DFT results

SnPb6As7 (space group R-3) | r2SCAN meta-GGA | magnetization M 0.00 μ_B/atom